crystal & symmetry & system & functional & remark & result \\
\hline
Ag$_4$In$_3$SbO$_4$S$_4$ & I4mm & - & HSE06 hybrid DFT & doubtful: it includes the strain energy of another functional's geometry & formation energy -0.6 eV per atom \\
Cd$_8$SeTe$_7$ & Fmm2 & - & DFT (PBEsol) & - & formation energy -0.4 eV per atom \\
Ca2PtAu & Amm2 & -1.2% uniaxial strain along [100] & DFT (PBEsol) & - & density of states within about 0.2 eV of the Fermi level 0.345 states/eV per atom; mean Fermi velocity 6.802 10⁵ m/s; energy relative to the unstrained cell 0.579 meV/atom; uniaxial stress, positive in tension -0.602 GPa \\
TaMoIr$_2$Co$_4$ & Amm2 & - & DFT (PBEsol) & - & magnetic moment 0.1 μB per atom \\